* HfTiVTe6 (P3m1): SevenNet-l3i5 (machine-learned potential) (remark: doubtful: it includes the strain energy of another functional's geometry) ΔE_f -0.6 eV atom⁻¹
* rhombohedral Hg2Mg3S4Se (R3m, no. 160): WC (remark: doubtful: it includes the strain energy of another functional's geometry) ΔE_f -0.9 eV atom⁻¹
* orthorhombic Pt5Al (Cmmm, no. 65): PET-OMat-S (machine-learned potential) ΔE_f -0.5 eV atom⁻¹
* monoclinic K2PdHg2Cl8 (C2/m, no. 12): LDA (remark: doubtful: it includes the strain energy of another functional's geometry) ΔE_f -1.3 eV atom⁻¹
* hexagonal Ti4ZrC2Se (P-6m2, no. 187): PBEsol ΔE_f -0.8 eV atom⁻¹
* orthorhombic Ag2Cu2Al (Imm2, no. 44): r2SCAN ΔE_f 0.0 eV atom⁻¹
* monoclinic Ag2Sn5 (C2/m, no. 12): OFR2 (remark: doubtful: it includes the strain energy of another functional's geometry) ΔE_f 0.1 eV atom⁻¹
* ScCoGeC (Pmc21): r2SCAN+rVV10 ΔE_f 0.0 eV atom⁻¹
* orthorhombic Y4SiPTeSe (Imma, no. 74), ordered, space group C2/m, 100% unlike pairs: PBEsol ΔE_f -1.4 eV atom⁻¹
* ScIn2AlN4 (I4/mmm): PBEsol ΔE_f -0.6 eV atom⁻¹
* tetragonal Zr12Cu3Ni (I4/mmm, no. 139): HSE06 ΔE_f -0.1 eV atom⁻¹
* Mo2IrCu2Pt3 (Pmm2): vdW-DF-C09 (remark: doubtful: it includes the strain energy of another functional's geometry) ΔE_f -0.1 eV atom⁻¹
* orthorhombic AgPd4NiSn2 (Amm2, no. 38): PBEsol ΔE_f -0.4 eV atom⁻¹
* orthorhombic Ti2Zn3Al3 (Pmmm, no. 47): r2SCAN ΔE_f -0.4 eV atom⁻¹
* Mg4SiGe3N8 (P-4): vdW-DF-cx (remark: doubtful: it includes the strain energy of another functional's geometry) ΔE_f -0.9 eV atom⁻¹
* hexagonal Y3FeAl5 (P-62m, no. 189): SevenNet-l3i5 (machine-learned potential) (remark: not the ground state) ΔE_f -0.5 eV atom⁻¹
* hexagonal Cd3Y3AgCuZn (P-6, no. 174): SCAN (remark: doubtful: it includes the strain energy of another functional's geometry) ΔE_f -0.4 eV atom⁻¹
* tetragonal Ba2MgCdAs4 (I-4m2, no. 119): PET-MAD-S 1.6 (machine-learned potential) ΔE_f -0.9 eV atom⁻¹
* trigonal In3AlN3P (P3m1, no. 156): PET-OMAD-S (machine-learned potential) ΔE_f -0.2 eV atom⁻¹
* tetragonal ZrRu2N (P4/nmm, no. 129): PBEsol ΔE_f -0.7 eV atom⁻¹
* CoAu2In2 (P-3m1): SCAN+rVV10 (remark: doubtful: it includes the strain energy of another functional's geometry) ΔE_f -0.1 eV atom⁻¹
* In5Sb3As2 (C2): HSE06 ΔE_f -0.3 eV atom⁻¹
* orthorhombic Ag2MgI4 (Cmmm, no. 65): optB88-vdW (remark: doubtful: it includes the strain energy of another functional's geometry) ΔE_f -0.9 eV atom⁻¹
* monoclinic MoZrW2C4 (P2/m, no. 10): PET-OMAD-S (machine-learned potential) ΔE_f -0.2 eV atom⁻¹
* monoclinic Mg3Nb2O8 (C2/m, no. 12): PBEsol ΔE_f -2.8 eV atom⁻¹
* monoclinic Sb2AsO2 (C2/m, no. 12): HSE06+D3(BJ) (remark: doubtful: it includes the strain energy of another functional's geometry) ΔE_f -0.7 eV atom⁻¹
* trigonal Fe3Co4Sn2 (P-3m1, no. 164): PET-OMat-S (machine-learned potential) ΔE_f 0.0 eV atom⁻¹
* TaNi7 (C2/m), spins ferromagnetic: SCAN+rVV10 (remark: doubtful: it includes the strain energy of another functional's geometry) ΔE_f -0.1 eV atom⁻¹
* tetragonal Mg8Al (I4/mmm, no. 139): LDA ΔE_f 0.0 eV atom⁻¹
* rhombohedral ZnPb4S4Se (R3m, no. 160): r2SCAN ΔE_f -0.6 eV atom⁻¹
* trigonal LaHfBiO6 (P312, no. 149): MACE-MPA-0 (machine-learned potential) ΔE_f -2.6 eV atom⁻¹
* rhombohedral MgZnSSe (R3m, no. 160): vdW-DF-cx (remark: doubtful: it includes the strain energy of another functional's geometry) ΔE_f -1.0 eV atom⁻¹